Calculated properties

Q: What does r2SCAN give for Cu on Hf's site in monoclinic HfO2 (P21/c) (net spin 1 μB at charge 0 and 2 μB at charge -1, in a metastable form at charge -1) (remark: the same atoms are lower as another defect; a lower electronic state was found; from an extrapolated curve; such values missed their lab check)?
A: The Franck–Condon shift dFC in charge state 0, from the geometry of charge state -1 is 1.15 eV.

Q: What does HISS give for the H_i–P_Si center in beta-silicon nitride (net spin 0 μB at charge +2 and 1 μB at charge +1, in a metastable form at charge +2) (remark: a lower electronic state was found; it has rearranged away from the named sites; one charge is never the lowest (negative U); the pair isn't bound at some charges; such values missed their lab check)?
A: The Franck–Condon shift dFC in charge state +2, from the geometry of charge state +1 is 4.95 eV.

Task: estimate the DD-r2SCAN result for the S_Si defect in 4H-silicon carbide (on the quasi-cubic site of Si, net spin 1 μB at charge -1 and 0 μB at charge -2) (remark: such values missed their lab check).
Answer: Franck–Condon shift dFC in charge state -1, from the geometry of charge state -2 0.44 eV, mean number of phonons emitted (Huang–Rhys factor) on relaxing in charge state -1 from the charge -2 geometry 7.7, ħΩ (charge -1, -1/-2 configuration coordinate) 51 meV, Franck–Condon shift dFC in charge state -2, from the geometry of charge state -1 0.41 eV, mean number of phonons emitted (Huang–Rhys factor) on relaxing in charge state -2 from the charge -1 geometry 6.8 and ħΩ (charge -2, -1/-2 configuration coordinate) 53 meV